Formula & Functional & Remark & r(Hf···N) of the scissile bond in the transition structure [angstrom] & Magnitude of the imaginary frequency at the transition state in the rigid-slab approximation [cm^-1] & net adsorbate charge at the transition state from Bader analysis [e] & Zero-point energy correction to the forward activation energy [eV] \\
\hline
reaction Hf(N(CH3)2)2N* → Hf(N(CH3)2)2* + N* on Hf/N-terminated HfN(100) & rev-vdW-DF2 & the program warned about an electronic state & 2.81 & 223 & -1.33 & -0.06 \\